Computed values

formula & system & method & remark & result \\
\hline
surface reaction C2H5_ads → CH3_ads + CH2_ads over Rh(211) & - & harmonic transition-state theory on r2SCAN+rVV10//rev-vdW-DF2 & the same calculation in rev-vdW-DF2 missed its lab check on barriers; the slab's lower magnetic state isn't used & base-10 logarithm of the forward reaction rate constant in s⁻¹ at 200 °C 3.1; base-10 logarithm of the forward reaction rate constant in s⁻¹ at 300 °C 4.8; base-10 logarithm of the forward reaction rate constant in s⁻¹ at 400 °C 6.1; common logarithm of the rate constant of the back reaction in s⁻¹ per site, at 300 °C and unit coverages 2.9 \\
surface reaction CCHCHCO_ads → CHCHC_ads + CO_ads over Ru(10-11) & - & harmonic transition-state theory on RPBE//rev-vdW-DF2 & - & base-10 logarithm of the forward reaction rate constant in s⁻¹ at 200 °C 7.5; base-10 logarithm of the forward reaction rate constant in s⁻¹ at 300 °C 8.7; base-10 logarithm of the forward reaction rate constant in s⁻¹ at 400 °C 9.5; common logarithm of the rate constant of the back reaction in s⁻¹ per site, at 300 °C and unit coverages 1.3 \\
surface reaction of acac ligands with adsorbed CH3OH to adsorbed Hacac and CH3O on Mo(111) & Hacac: acetylacetone (enol), acac: acetylacetonate & harmonic transition-state theory on r2SCAN+rVV10//rev-vdW-DF2 & the same calculation in rev-vdW-DF2 missed its lab check on barriers; the saddle has no imaginary mode on a rigid slab & log10 of the site-normalized forward rate constant in s⁻¹ at unit coverages, 200 °C 11.4; log10 of the site-normalized forward rate constant in s⁻¹ at unit coverages, 300 °C 11.5; log10 of the site-normalized forward rate constant in s⁻¹ at unit coverages, 400 °C 11.6; common logarithm of the rate constant of the back reaction in s⁻¹ per site, at 300 °C and unit coverages 11.2 \\
bond scission of adsorbed CH3CH2C that gives CH3CHC* and H* on iridium (211) & - & harmonic transition-state theory on r2SCAN+rVV10//rev-vdW-DF2 & the same calculation in rev-vdW-DF2 missed its lab check on barriers & base-10 logarithm of the forward reaction rate constant in s⁻¹ at 200 °C 9.7; base-10 logarithm of the forward reaction rate constant in s⁻¹ at 300 °C 10.2; base-10 logarithm of the forward reaction rate constant in s⁻¹ at 400 °C 10.6; common logarithm of the rate constant of the back reaction in s⁻¹ per site, at 300 °C and unit coverages 6.0 \\